Crystal, Space group, Case, Functional, Result
Rb2TlKH4, Cmmm, in the unit cell of CsRb2KH4, r2SCAN, lowest optical phonon at the zone centre (negative if imaginary) -242.1 cm⁻¹
NiCuZnAl, P4mm, -, PBEsol, lowest optical phonon at the zone centre (negative if imaginary) 158.2 cm⁻¹; resistivity from phonons at 300 K (in the basal plane) 6.034 μΩ cm; resistivity from phonons at 300 K (along c) 6.634 μΩ cm; electron-phonon coupling constant λ 0.293; electrons' mean free path at 300 K 14.64 nm
Cu2ZnSnS2Te2, Fmm2, at 2 gigapascals, PBEsol, lowest optical phonon at the zone centre (negative if imaginary) 47.94 cm⁻¹
PbCdTe2, Pmc21, -, PBEsol, lowest optical phonon at the zone centre (negative if imaginary) 12.00 cm⁻¹; mean electronic relative permittivity 9.694; long-wavelength refractive index (mean over directions) 3.113
ScGaN2, P-3m1, -, PBEsol, lowest optical phonon at the zone centre (negative if imaginary) 83.57 cm⁻¹
SrPdSb, P63/mmc, -, HSE06, lowest optical phonon at the zone centre (negative if imaginary) 51.32 cm⁻¹
chlorine (Cl), Cmce, at 2 gigapascals, rVV10, lowest optical phonon at the zone centre (negative if imaginary) 60.20 cm⁻¹
V3Mo, Cmcm, -, PBEsol, lowest optical phonon at the zone centre (negative if imaginary) 181.7 cm⁻¹; electron-phonon coupling constant λ 0.766; electrons' mean free path at 300 K 3.138 nm
Nb7Ir, I4/mmm, -, PET-OMat-S (machine-learned potential), lowest optical phonon at the zone centre (negative if imaginary) 113.7 cm⁻¹
Mg2Zn2S3Te, Amm2, at 4 gigapascals, r2SCAN, lowest optical phonon at the zone centre (negative if imaginary) 46.18 cm⁻¹
Sr2GaBiO6, C2/m, -, PBEsol, lowest optical phonon at the zone centre (negative if imaginary) 79.39 cm⁻¹
ZrSn2, I4/mcm, in the unit cell of NbSn2, r2SCAN, lowest optical phonon at the zone centre (negative if imaginary) 52.03 cm⁻¹
Mo2Al, Fmmm, -, PBEsol, lowest optical phonon at the zone centre (negative if imaginary) -32.47 cm⁻¹
Ti4C2AsSe, P-6m2, -, PET-MAD-S 1.6 (machine-learned potential), lowest optical phonon at the zone centre (negative if imaginary) 131.5 cm⁻¹
L12 CrPt3, Pm-3m, +2.25% biaxial strain in the (110) plane, r2SCAN, lowest optical phonon at the zone centre (negative if imaginary) 105.8 cm⁻¹
magnesium telluride (MgTe), Pmmn, -, r2SCAN, lowest optical phonon at the zone centre (negative if imaginary) 29.87 cm⁻¹; mean lattice thermal conductivity at 300 K 3.578 W/(m K); mean lattice thermal conductivity at 300 K with a single isotope of each element 3.675 W/(m K)
YPt2Al3, P6/mmm, -, vdW-DF3-opt2, lowest optical phonon at the zone centre (negative if imaginary) 99.21 cm⁻¹
Pd5Sn, C2/m, -3% biaxial strain in the (010) plane, PBEsol, lowest optical phonon at the zone centre (negative if imaginary) 92.55 cm⁻¹
YTaAs, I4/mmm, -, r2SCAN, lowest optical phonon at the zone centre (negative if imaginary) 118.5 cm⁻¹
LaCu2P2, I4/mmm, -, PET-OMat-S (machine-learned potential), lowest optical phonon at the zone centre (negative if imaginary) 95.50 cm⁻¹
boron nitride (BN), P-6m2, uniaxially strained by -1.5% along [1-100], rVV10, lowest optical phonon at the zone centre (negative if imaginary) 45.45 cm⁻¹
BaCu2, Fd-3m, -, PBEsol, lowest optical phonon at the zone centre (negative if imaginary) -49.82 cm⁻¹
CaLa2Ir, R-3m, -, r2SCAN, lowest optical phonon at the zone centre (negative if imaginary) 45.05 cm⁻¹
Li2HgPbO4, I-42m, -, PBEsol, lowest optical phonon at the zone centre (negative if imaginary) 50.56 cm⁻¹